amorphous InGaZnO4 cooled from the melt at 3 K/ps, O atom (bonded to 3 In; to 4 In without the defect; 3.45 Å from the defect) at interstitial H (charge -1; as a hydroxyl; nearest metals Ga at 2.3 Å, Zn at 2.5 Å, Zn at 2.6 Å, In at 3.0 Å and Zn at 3.1 Å) / HSE06 on r²SCAN geometries (remark: such values missed their lab check; a learned potential made the glass; it may ionize in a larger cell; metals trap two of the electrons, and in HSE06 such forms are almost never as stable as charge +1) / ¹⁷O C_Q: 5.81 MHz